Computed values

crystal & space group & case & functional & remark & result \\
\hline
Y3LuS4Te2 & C2 & - & r²SCAN & - & m_h* (harmonic average over directions) 0.381 mₑ; Hill shear modulus 25.76 GPa; modulus of elasticity (Hill average) 66.16 GPa; formation energy referenced to the Immm phases of Lu2S2Te and Y2S2Te 1.330 meV atom⁻¹; VRH Poisson's ratio 0.284; aggregate compressional wave velocity V_P 4.308 km s⁻¹ \\
CCaCo & #129 & - & PBEsol & - & density of states within about 0.4 eV of the Fermi energy 0.422 states/eV per atom \\
PdPtS4 & #14 & substitutional I on the S site (next to 2 Pd and 1 S), with 6.25% iodine & HSE06 & - & calculated widest gap in the density of states around E_F 1.154 eV; calculated electronic gap between occupied and empty levels 1.154 eV; net spin magnetisation per cell 1 μB; highest spin moment of any atom 0.452 μB \\
Pt12InSn3 & P4/mmm & Pd substituting for Pt (site 1 of 5), 1 in 24 & BEEF-vdW & - & density of states within about 0.4 eV of the Fermi energy 0.451 states/eV per atom \\
AgAlY & #157 & substitutional Pb on the Ag site (next to 6 Al and 3 Y), substituted fraction x = 1/9 & r²SCAN & - & substitution energy 0.7 eV \\
Cs3Pd2RbSe4 & #8 & - & r²SCAN & - & average electron effective mass 0.99 mₑ \\
(100) Br5Cs2FRe surface & #107 & slab thickness = 3.7 Å & r²SCAN & not the ground state & highest spin moment of any atom 1.611 μB \\
RbAgS3 & - & (001) film, about 10 Å thick (on the ordered crystal's own axes), with Se for the outermost S & HSE06 & - & valence band maximum below the vacuum level 5.2 eV \\